DFT results

silicon (100) surface (2×1) whose dimers each carry one hydrogen atom and one OH group, with all the groups on the same side of the row, C atom (in CH4O2S, which has no bond to the surface; bonded to 3 H and S) of reacted MeSO3H (split into CH4O2S (with no bond to the surface) and O (on Si)), at a coverage of 0.85/nm² | r2SCAN+rVV10 (remark: other products may be lower) | bond length d(C-H): 1.09 angstrom | bond length d(C-S): 1.79 angstrom | z coordinate relative to the highest non-hydrogen atom of the slab without adsorbate: 2.6 angstrom
Al(C2H5)3* + NiCl2* → Al(C2H5)3Cl* + NiCl* on NiAl(110) (Al/Ni termination) | rev-vdW-DF2 (remark: this method puts whole depositions too far uphill) | ΔE_rxn (species adsorbed separately): 0.31 eV
gaseous TaF5 in the saturated vapor over solid Ta4F20, molecular solid, C2/m, 1 f.u. per primitive cell | rev-vdW-DF2 (remark: this method missed its lab check on differences between like compounds; melting and decomposition are ignored; a very soft mode may overstate the entropy and pressure; this functional's sublimation energies depend on the pseudopotentials) | mole fraction at T(P_vap = 1 Torr): 0.014
amorphous HfO2 with 6.7×10¹⁴ OH/cm², reaction O-H* + HfCl4 → O-HfCl3* + HCl at a full inhibitor layer of butanethiol (bound by BuSH + OH* → C4H9S* + H2O; 3.3 per nm²), 1.19 nm² surface unit cell, gas-phase pressure of 10 Pa | transition-state theory on ωB97M-V//r2SCAN+rVV10 (remark: not checked against measurements; from a constrained structure, not a true saddle; one patch of a glass that a learned potential made; with estimated vibrations) | activation energy of the reaction from the adsorbed state, from the local Arrhenius slope at 250 °C: 0.83 eV | base-10 logarithm of the unimolecular rate constant from the adsorbed state in s⁻¹ at 250 °C: 5.2 | log10 of the reactive uptake coefficient at 250 °C: 0.0